Calculated properties

Crystal	Space group	Case	Theory	Result
Zr4NbN4	I4/m	-	r2SCAN	magnetic moment per atom 0.00 Bohr magnetons per atom
SrCd₁₅Zn₈Se₁₆S₈	P1, triclinic	-	HSEsol	magnetic moment per atom 0.00 Bohr magnetons per atom
Fe₃Sb₂O₄Br₄	Cmce, orthorhombic	-	r²SCAN+U+rVV10	crystal density 4.68 g/cc; signed distance to the hull of all other phases (positive above) -2 meV atom⁻¹
Cu₂MgO₄	I4₁/amd, tetragonal	-	r2SCAN	crystal density 4.55 g/cc; signed distance to the hull of all other phases (positive above) 46 meV atom⁻¹; cohesive energy of the solid 4.23 eV per atom
CaMg₇Cd₈Te₈Se₈	P1, triclinic	-	HSEsol	magnetic moment per atom 0.00 Bohr magnetons per atom
Mg₃InN	Pm3̄m, cubic	-	r2SCAN	enthalpy of formation -0.44 eV per atom
La₃YO₆	R3̄, rhombohedral	-	r²SCAN+U, at the ground state's structure	estimated EC − E_5d(Ce³⁺) -0.04 eV
Bi₁₆Sc₁₅SbO₄₈	R3, rhombohedral	-	r²SCANh	computed band gap including spin-orbit coupling 2.42 eV; crystal density 7.36 g/cc; signed distance to the hull of all other phases (positive above) 56 meV atom⁻¹
Ti3N	R-3c	-	LDA	mean atomic volume 13.1 Å³/atom
Hf₁₆Mo₁₆C₃₂O	R3m, rhombohedral	NSP calculation	r2SCAN	crystal density 10.72 g/cc; cohesive energy of the solid 7.22 eV per atom; density of states at the Fermi level 0.022 per eV per atom
GaV₃O₈	Cm, monoclinic	-	HSE06	mean atomic volume 11.3 Å³/atom
BaGeSi3O9	P-6c2	-	r²SCAN+rVV10	mean atomic volume 12.8 Å³/atom
α-Nb₂C(0 1 1) surface	Pnma, orthorhombic	-	r2SCAN	workfunction 3.81 eV
Mg₄Se₃S	R3m, rhombohedral	Cu-on-Mg substitution	the study of a defect (r²SCAN+rVV10, along one configuration coordinate)	full width at half height of the defect luminescence band at 300 K 0.33 eV; Huang-Rhys factor of the defect 9.3
Bi₃ScO₆	R3̄, rhombohedral	Ga interstitial defect	r²SCAN, against HSE06's band edges	trap depth of the deepest defect level, relative to the nearest band edge 1.03 eV
Mg₃Co₃(AsO₄)₄	P1̄, triclinic	-	r²SCAN+U	crystal density 4.61 g/cc; signed distance to the hull of all other phases (positive above) -4 meV atom⁻¹
CdIn₄Sb₄Se	Cm, monoclinic	-	the study of doping limits (r²SCAN, against HSE06's band edges)	EF − EV at the p-type doping limit -0.04 eV; n-type Fermi-level pinning position below the conduction band edge -0.47 eV
AgZnGaTe₃	Cm, monoclinic	-	r²SCAN+rVV10	energy separation to the next conduction band at the CBM 1.43 eV; smallest energy separation to the next band among states near the valence band maximum 0.36 eV; lowest hole effective mass in any crystal direction 0.18 m_e; mh* along the heaviest direction 33.34 m_e; abs(Ev↑ − Ev↓) 0.00 eV; vertical energy spacing from the valence band edge to the next band below 1.34 eV
Sm2CoC	Immm	(001) surface	r2SCAN	surface energy γ 0.69 J m⁻²
AgZn2O(BO3)	P1	-	r²SCAN+rVV10	mean atomic volume 13.7 Å³/atom
Rh2IrTe6	C2/m	-	r2SCAN	crystal density 8.90 g/cc; signed distance to the hull of all other phases (positive above) 0 meV atom⁻¹; cohesive energy of the solid 3.94 eV per atom; density of states at the Fermi level 0.17 per eV per atom
Cs₃AuSi₄	Pmmn, orthorhombic	-	r2SCAN	crystal density 4.14 g/cc; signed distance to the hull of all other phases (positive above) -33 meV atom⁻¹; cohesive energy of the solid 3.25 eV per atom
YInO₃	R3̄, rhombohedral	-	r2SCAN	magnetic moment per atom 0.00 Bohr magnetons per atom
Ta₂Te₃	C2/m, monoclinic	-	r²SCAN+D4	elongation of the equilibrium crystal habit 1.19; flatness of the Wulff construction 4.51; proportion of the equilibrium particle surface occupied by the dominant facet type 69 %; ⟨γ⟩_Wulff 0.32 J m⁻²; formation energy of a 5 nm nanoparticle -0.321 eV per atom; ECS sphericity 0.62
VSe₂I₂	C2/m, monoclinic	-	r²SCAN+D4	shear modulus 11 GPa; elastic modulus (E) 27 GPa
perovskite BiInO₃	Pna2₁, orthorhombic	-	HSE06	computed bandgap energy 4.15 eV
ZnSn₂O₅	Cmcm, orthorhombic	Ni-on-Zn substitution	the study of a defect (r²SCAN, against HSE06's band edges)	defect formation energy for a midgap Fermi level, minimized over the allowed atomic chemical potentials 0.21 eV; ΔHf of the defect at EF = E_VBM + Eg/2 on its energetically preferred site, in its most favorable growth limit 0.21 eV
Cd₄TeSe₂S	I4̄2m, tetragonal	-	DD-RSH-CAM with spin-orbit coupling	computed DD-RSH-CAM minimum direct gap minus fundamental gap 0.00 eV
Sc₅In	Cmmm, orthorhombic	-	r2SCAN	mean atomic volume 23.9 Å³/atom
Mg₂In₅(1 0 0) surface	C2/c, monoclinic	-	r2SCAN	surface energy γ 0.44 J m⁻²
Ca₄CrN₄	Pnma, orthorhombic	-	r2SCAN	mean atomic volume 16.5 Å³/atom
CuSbTe(0 1 1) surface	Pnma, orthorhombic	-	r2SCAN	surface energy γ 0.38 J m⁻²